| Compound | Space group | Functional | Result |
|---|---|---|---|
| CrReO4 | C2/m | r²SCAN+U | 3d-projected electron count per Cr site in the occupied bands 4.1; centroid of the occupied Cr 3d PDOS (EF = 0) -3.71 eV; 5d-projected electron count per Re site in the occupied bands 4.4; centroid of the occupied Re 5d PDOS (EF = 0) -5.52 eV; 2p-projected electron count per O site in the occupied bands 4.9; centroid of the occupied O 2p PDOS (EF = 0) -5.43 eV |
| titanium pyroarsenate | C2/c, #15 | r2SCAN | 3d-projected electron count per Ti site in the occupied bands 1.9; barycentre of the filled part of the Ti 3d band referenced to the valence band edge Ev -3.31 eV; 4s-projected electron count per As site in the occupied bands 0.5; barycentre of the filled part of the As 4s band referenced to the valence band edge Ev -8.71 eV; 4p-projected electron count per As site in the occupied bands 1.1; barycentre of the filled part of the As 4p band referenced to the valence band edge Ev -4.81 eV |
| Ac₃CeO₆ | R-3, #148 | r²SCAN+U | 5d-projected electron count per Ce site in the occupied bands 1.1; barycentre of the filled part of the Ce 5d band referenced to the valence band edge Ev -4.71 eV; 4f-projected electron count per Ce site in the occupied bands 1.2; barycentre of the filled part of the Ce 4f band referenced to the valence band edge Ev -0.54 eV; 6d-projected electron count per Ac site in the occupied bands 1.1; barycentre of the filled part of the Ac 6d band referenced to the valence band edge Ev -4.58 eV |
| Ni2IrZn3 | P-3m1 | r2SCAN | 3d-projected electron count per Ni site in the occupied bands 9.1; centroid of the occupied Ni 3d PDOS (EF = 0) -1.69 eV; 5d-projected electron count per Ir site in the occupied bands 8.6; centroid of the occupied Ir 5d PDOS (EF = 0) -2.65 eV; 3d-projected electron count per Zn site in the occupied bands 10; centroid of the occupied Zn 3d PDOS (EF = 0) -7.27 eV |
| La₃Ni | P2₁/m, #11 | r2SCAN | 5d-projected electron count per La site in the occupied bands 2.3; centroid of the occupied La 5d PDOS (EF = 0) -1.29 eV; 4f-projected electron count per La site in the occupied bands 0.1; centroid of the occupied La 4f PDOS (EF = 0) -1.14 eV; 3d-projected electron count per Ni site in the occupied bands 8.8; centroid of the occupied Ni 3d PDOS (EF = 0) -2.10 eV |
| Ni₃Zn₅ | I4/mmm, #139 | r2SCAN | 3d-projected electron count per Ni site in the occupied bands 9.1; centroid of the occupied Ni 3d PDOS (EF = 0) -1.87 eV; 3d-projected electron count per Zn site in the occupied bands 10; centroid of the occupied Zn 3d PDOS (EF = 0) -7.74 eV |
| AcCrO₆Pu | P-31c, #163 | r²SCAN+U | 6d-projected electron count per Pu site in the occupied bands 1.5; barycentre of the filled part of the Pu 6d band referenced to the valence band edge Ev -4.17 eV; 5f-projected electron count per Pu site in the occupied bands 4.7; barycentre of the filled part of the Pu 5f band referenced to the valence band edge Ev -2.24 eV; 2p-projected electron count per O site in the occupied bands 4.6; barycentre of the filled part of the O 2p band referenced to the valence band edge Ev -3.09 eV |
| Pd2SnS3 | P-3m1 | r2SCAN | 4d-projected electron count per Pd site in the occupied bands 8.9; centroid of the occupied Pd 4d PDOS (EF = 0) -3.71 eV; 5s-projected electron count per Sn site in the occupied bands 1.7; centroid of the occupied Sn 5s PDOS (EF = 0) -6.68 eV; 5p-projected electron count per Sn site in the occupied bands 1.9; 3p-projected electron count per S site in the occupied bands 4.5 |
| IrAu2Sn4 | C2/m | r2SCAN | 5d-projected electron count per Ir site in the occupied bands 8.2; centroid of the occupied Ir 5d PDOS (EF = 0) -2.80 eV; 5d-projected electron count per Au site in the occupied bands 9.6; centroid of the occupied Au 5d PDOS (EF = 0) -5.11 eV; 5s-projected electron count per Sn site in the occupied bands 1.6; centroid of the occupied Sn 5s PDOS (EF = 0) -7.25 eV |
| C₂₀H₂₀Br₂CuN₄O₄ | P-1, #2 | r²SCAN+rVV10 | 2p-projected electron count per N site in the occupied bands 3.0; barycentre of the filled part of the N 2p band referenced to the valence band edge Ev -6.87 eV; 1s-projected electron count per H site in the occupied bands 0.7; barycentre of the filled part of the H 1s band referenced to the valence band edge Ev -6.34 eV; 3d-projected electron count per Cu site in the occupied bands 9.3; barycentre of the filled part of the Cu 3d band referenced to the valence band edge Ev -2.20 eV |
| MoV₁₀ | C2/m, #12 | r2SCAN | 3d-projected electron count per V site in the occupied bands 4.0; centroid of the occupied V 3d PDOS (EF = 0) -1.44 eV; 4d-projected electron count per Mo site in the occupied bands 5.5; centroid of the occupied Mo 4d PDOS (EF = 0) -2.19 eV |
| Ba3Pd4Ge2 | C2/m | r2SCAN | 5p-projected electron count per Ba site in the occupied bands 6.0; centroid of the occupied Ba 5p PDOS (EF = 0) -13.95 eV; 4d-projected electron count per Pd site in the occupied bands 9.5; centroid of the occupied Pd 4d PDOS (EF = 0) -3.00 eV; 4s-projected electron count per Ge site in the occupied bands 1.6; centroid of the occupied Ge 4s PDOS (EF = 0) -8.51 eV |
| Co₅Ni₆Pt | Cmmm, #65 | r2SCAN | 3d-projected electron count per Co site in the occupied bands 7.7; centroid of the occupied Co 3d PDOS (EF = 0) -2.98 eV; 3d-projected electron count per Ni site in the occupied bands 8.8; centroid of the occupied Ni 3d PDOS (EF = 0) -2.38 eV; 5d-projected electron count per Pt site in the occupied bands 9.1; centroid of the occupied Pt 5d PDOS (EF = 0) -4.23 eV |
| AgBaGeNaS₄ | I-4, #82 | r2SCAN | 4p-projected electron count per Ge site in the occupied bands 2.2; 3p-projected electron count per S site in the occupied bands 5.0; barycentre of the filled part of the S 3p band referenced to the valence band edge Ev -2.71 eV |
| Fe₂Ge₂La₂N | C2/m, #12 | r2SCAN | 5d-projected electron count per La site in the occupied bands 2.0; centroid of the occupied La 5d PDOS (EF = 0) -2.65 eV; 4f-projected electron count per La site in the occupied bands 0.2; centroid of the occupied La 4f PDOS (EF = 0) -1.94 eV; 3d-projected electron count per Fe site in the occupied bands 6.5; centroid of the occupied Fe 3d PDOS (EF = 0) -2.93 eV |
| La11Zn4In9 | Cmmm | r2SCAN | 5d-projected electron count per La site in the occupied bands 2.3; centroid of the occupied La 5d PDOS (EF = 0) -1.74 eV; 4f-projected electron count per La site in the occupied bands 0.1; centroid of the occupied La 4f PDOS (EF = 0) -1.06 eV; 3d-projected electron count per Zn site in the occupied bands 9.9; centroid of the occupied Zn 3d PDOS (EF = 0) -7.43 eV |
| AlSr₁₂Zn₆ | Im-3, #204 | r2SCAN | 3d-projected electron count per Zn site in the occupied bands 10; centroid of the occupied Zn 3d PDOS (EF = 0) -7.33 eV; 3p-projected electron count per Al site in the occupied bands 3.7; centroid of the occupied Al 3p PDOS (EF = 0) -0.59 eV |
| As₂K₃O₅Rb | Cm, #8 | r2SCAN | 4p-projected electron count per Rb site in the occupied bands 6.0; barycentre of the filled part of the Rb 4p band referenced to the valence band edge Ev -10.17 eV; 3p-projected electron count per K site in the occupied bands 6.0; barycentre of the filled part of the K 3p band referenced to the valence band edge Ev -12.82 eV; 4s-projected electron count per As site in the occupied bands 1.2; barycentre of the filled part of the As 4s band referenced to the valence band edge Ev -7.20 eV |
| barium germanate | P-1, #2 | r2SCAN | 2p-projected electron count per O site in the occupied bands 5.2; barycentre of the filled part of the O 2p band referenced to the valence band edge Ev -1.69 eV |
| Cs₂H₆KRb₃ | C2/m, #12 | r²SCAN+rVV10 | 1s-projected electron count per H site in the occupied bands 1.6; barycentre of the filled part of the H 1s band referenced to the valence band edge Ev -0.59 eV |
| C₂₂H₄₂Si₂ | P-1, #2 | r²SCAN+rVV10 | 3p-projected electron count per Si site in the occupied bands 2.0; 2p-projected electron count per C site in the occupied bands 3.3; barycentre of the filled part of the C 2p band referenced to the valence band edge Ev -3.97 eV; 1s-projected electron count per H site in the occupied bands 0.8; barycentre of the filled part of the H 1s band referenced to the valence band edge Ev -4.78 eV |
| YRh6P4 | P-6 | r2SCAN | 4d-projected electron count per Y site in the occupied bands 2.1; centroid of the occupied Y 4d PDOS (EF = 0) -3.74 eV; 4d-projected electron count per Rh site in the occupied bands 8.2; centroid of the occupied Rh 4d PDOS (EF = 0) -3.36 eV; 3p-projected electron count per P site in the occupied bands 3.4; centroid of the occupied P 3p PDOS (EF = 0) -5.41 eV |
| As₂Hf₆Pt | P-62m, #189 | r2SCAN | 4p-projected electron count per As site in the occupied bands 3.7; centroid of the occupied As 4p PDOS (EF = 0) -4.23 eV |
| Sm-type terbium metal | - | r2SCAN | 5d-projected electron count per Tb site in the occupied bands 2.1; centroid of the occupied Tb 5d PDOS (EF = 0) -1.04 eV |